Simulation summary

PBEsol run on Nb4InGaB2 in P-6m2, Ge dopant on an In site (GeIn), site fraction 1/4 finished: substitutional energy = -0.32 eV
GAM run on A15 Ta3Sn, Ni dopant on a Sn site (NiSn), site fraction 1/8 finished: substitutional energy = 1.45 eV
SCAN+rVV10 run on Ga3Al2P4Sb in Cm, Mg substituting for Al (next to 4 P), 1 in 6 (remark: doubtful: it includes the strain energy of another functional's geometry) finished: substitutional energy = 0.49 eV
PBEsol run on Fr2LuAgBr6 in I4/mmm, S dopant on a Br site (SBr), site fraction 1/18 finished: substitutional energy = 2.44 eV
r2SCAN run on CoCuF6 in R-3, Ni dopant on a Co site (NiCo), site fraction 1/4 (remark: doubtful: the reference from which the result counts may be unsound) finished: substitutional energy = 0.23 eV
r²SCAN+SOC run on HfPd2Ag in P4/mmm, Sc dopant on a Hf site (ScHf), site fraction 1/8 (remark: doubtful: it includes the strain energy of another functional's geometry) finished: substitutional energy = -0.50 eV
rev-vdW-DF2 run on Pt4S2Se3Te3, Sb dopant on a Te site (SbTe) (site 1 of 3) in a sheet, site fraction 1/6 finished: substitutional energy = -0.01 eV
r²SCAN+SOC run on Sc7Cl12 in R-3, In dopant on a Sc site (InSc) (6-fold site), site fraction 1/14 finished: substitutional energy = 2.19 eV
r²SCAN+rVV10 run on In8P3As5 in Cm, Pb substituting for In (site 6 of 6), 1 in 16 finished: substitutional energy = 1.47 eV
r²SCAN+D3(BJ) run on ZrIBr2 in Amm2, Se dopant on an I site (SeI), site fraction 1/8 finished: substitutional energy = -0.19 eV
SevenNet-0 (machine-learned potential) run on NbAu2 in P6/mmm, Cr dopant on a Nb site (CrNb), site fraction 1/9 finished: substitutional energy = 0.48 eV
PET-MAD-S 1.6 (machine-learned potential) run on InGaAlSb3 in P3m1, Hg dopant on an In site (HgIn) (site 1 of 2), site fraction 1/6 finished: substitutional energy = 0.83 eV
r²SCAN+SOC run on Sn3Si5C3Ge5 in Pm, Sb dopant on a Ge site (SbGe) (site 1 of 5), site fraction 1/10 (remark: doubtful: it includes the strain energy of another functional's geometry) finished: substitutional energy = 1.18 eV
SevenNet-l3i5 (machine-learned potential) run on Mg2CdZnO4 in P3m1, N substituting for O (next to 1 Cd and 3 Zn), 1 in 16 finished: substitutional energy = 4.05 eV
LDA run on chalcopyrite CdGeP2 in I-42d, Co dopant on a Ge site (CoGe), site fraction 1/8 (remark: doubtful: it includes the strain energy of another functional's geometry) finished: substitutional energy = 1.02 eV
PBEsol run on D019 MoIr3, Y dopant on a Mo site (YMo), site fraction 1/6 finished: substitutional energy = -0.31 eV
r²SCAN+rVV10 run on La2Ag2Al3 in C2/m, Ni substituting for Al (5-fold site), 1 in 12 finished: substitutional energy = 0.49 eV
WC run on Ba2WO3F4 in Cc, H substituting for O (site 2 of 3), 1 in 12 (remark: doubtful: it includes the strain energy of another functional's geometry) finished: substitutional energy = 4.16 eV
r²SCAN+SOC run on Sc3Zr in P-6m2, Na substituting for Zr, 1 in 9 (remark: doubtful: it includes the strain energy of another functional's geometry) finished: substitutional energy = 1.45 eV
PBEsol run on Al4P2AsSb in Amm2, Te substituting for As, 1 in 6 (remark: doubtful) finished: substitutional energy = 0.75 eV
HSE06 run on Ti3IrO in I4/mcm, In dopant on an Ir site (InIr), site fraction 1/8 finished: substitutional energy = 2.46 eV
r²SCAN+D3(BJ) run on chalcopyrite AgInS2 in I-42d, Cd substituting for Ag, 1 in 8 finished: substitutional energy = 0.00 eV
r²SCAN-L run on Zr3V3C in Fd-3m, Si substituting for C, 1 in 4 (remark: doubtful: it includes the strain energy of another functional's geometry) finished: substitutional energy = 1.87 eV
MACE-MPA-0 (machine-learned potential) run on InBiO4 in Cmmm, Cl substituting for O (next to 2 Bi and 1 In), 1 in 16 finished: substitutional energy = 0.85 eV